Computed values

MoCr2Rh5 (space group I4/mmm, tetragonal) | r2SCAN + spin-orbit coupling | Cr orbital moment for magnetization along the c axis -0.004 Bohr magnetons | m_orb(Cr) for M ∥ a 0.005 Bohr magnetons
Y3MnCo8 (space group R3m, rhombohedral) | r2SCAN + spin-orbit coupling | Mn orbital moment for magnetization along the c axis 0.014 Bohr magnetons | m_orb(Mn) for M ∥ a 0.012 Bohr magnetons
Mg2FeRuGe2 (space group Ibam, orthorhombic) | r2SCAN + spin-orbit coupling | Fe orbital moment for magnetization along the c axis 0.065 Bohr magnetons | Ru orbital moment for magnetization along the c axis 0.003 Bohr magnetons | Fe orbital moment for magnetization along the b axis 0.055 Bohr magnetons | Ru orbital moment for magnetization along the b axis 0.000 Bohr magnetons
ScMg3Co8 (space group P3m1, trigonal) | r2SCAN + spin-orbit coupling | Sc orbital moment for magnetization along the c axis -0.016 Bohr magnetons | m_orb(Sc) for M ∥ a -0.016 Bohr magnetons
SrFeCoGe2 (space group I-4m2, tetragonal) | r2SCAN + spin-orbit coupling | Fe orbital moment for magnetization along the c axis 0.053 Bohr magnetons
ZnMnGeO4 (space group Pnma) | r2SCAN + spin-orbit coupling | m_orb(Mn) for M ∥ a 0.002 Bohr magnetons | Mn orbital moment for magnetization along the c axis 0.002 Bohr magnetons
CrFe14Si (space group Cmmm) | r2SCAN + spin-orbit coupling | Cr orbital moment for magnetization along the c axis -0.018 Bohr magnetons | Cr orbital moment for magnetization along the b axis -0.017 Bohr magnetons
Mn3RhPd12 (space group P4/mmm, tetragonal) | r2SCAN + spin-orbit coupling | Rh orbital moment for magnetization along the c axis 0.113 Bohr magnetons | m_orb(Rh) for M ∥ a 0.138 Bohr magnetons
Nb3Mn2Al3 (space group Immm) | r2SCAN + spin-orbit coupling | Mn orbital moment for magnetization along the b axis 0.012 Bohr magnetons | m_orb(Mn) for M ∥ a 0.006 Bohr magnetons
MnInAlF6 (space group P312, trigonal) | r2SCAN + spin-orbit coupling | Mn orbital moment for magnetization along the c axis 0.002 Bohr magnetons | Mn orbital moment for magnetization along [1 −1 0] 0.002 Bohr magnetons
NiRuRh6 (space group P4/mmm, tetragonal) | r2SCAN + spin-orbit coupling | m_orb(Ru) for M ∥ a 0.008 Bohr magnetons | Ni orbital moment for magnetization along the c axis 0.070 Bohr magnetons | Ru orbital moment for magnetization along the c axis 0.005 Bohr magnetons
VFePd4 (space group Pmmm, orthorhombic) | r2SCAN + spin-orbit coupling | Fe orbital moment for magnetization along the b axis 0.063 Bohr magnetons | Fe orbital moment for magnetization along the c axis 0.064 Bohr magnetons